Computed values

PBE+D3(BJ) run on ordered WSe1.5Te0.5 (space group P-6m2, No. 187), P3m1 order with 9% unlike pairs finished: energy relative to the P3m1 ordering with 6% unlike pairs = 0.696 meV per atom
PET-OMat-S+D3(BJ) (machine-learned potential) run on Mo2Se3Te (space group P3m1), P3m1 order with 24% unlike pairs finished: energy relative to the P3m1 ordering with 6% unlike pairs = -0.301 meV per atom